| compound | case | functional | remark | core-level C 1s binding energy (from the vacuum level of the adsorbate-free surface, calibrated to one measured line) [eV] |
|---|---|---|---|---|
| dried amorphous SiO2, with strained, exposed Si and 1.4 free OH per nm² | C atom (in C9H24N3Zr; bonded to 3 H and N; C-N 1.45 Å) of reacted Zr(NEtMe)4 (split into C9H24N3Zr (on O and Si) and C3H8N (on Si)), coverage 0.69 per nm² | HSE06 ΔSCF on r2SCAN+rVV10 geometries | its lab check passed, but had no case like this; one small patch, and a learned potential made the glass; the surface is metastable, as it has a lower form; other products may be lower | 290.10 |